Computed values

| Formula | Symmetry | Functional | Result |
|---|---|---|---|
| PdNi2InSb | #156 | AM05 | theoretical Eg 0.00 eV |
| Ga2AsN | Cm | HSE06 | GaN–GaAs mixing energy (P63mc endmembers as reference) 205.9 meV atom⁻¹ |